DFT results

| formula | space group | functional | result |
|---|---|---|---|
| GaMo2TiC2 | #194 | r2SCAN | mean interband ε2 from 800 to 2500 nm 29 |
| RhCa2F8 | #12 | r2SCAN | field gradient Vzz (Ca) 2.41 ×10²¹ V/m²; field gradient's asymmetry (Ca) 0.41; quadrupole coupling size (Ca) 2.38 MHz; highest NQR line (Ca) 0.500 MHz; field gradient Vzz (Rh) -21.3 ×10²¹ V/m²; field gradient's asymmetry (Rh) 0.51 |
| Ga4NdNaS8 | #70 | r2SCAN shifted to the HSE06 gap | refractive index at 589 nm (along a) 2.48; refractive index at 589 nm (along b) 2.33; refractive index at 589 nm (along c) 2.38 |
| SnGaPd14 | #123 | r2SCAN | field gradient Vzz (Ga) -1.83 ×10²¹ V/m²; field gradient's asymmetry (Ga) 0.00; quadrupole coupling size (Ga) 7.57 MHz; highest NQR line (Ga) 3.79 MHz; field gradient Vzz (Sn) -2.62 ×10²¹ V/m²; field gradient's asymmetry (Sn) 0.00 |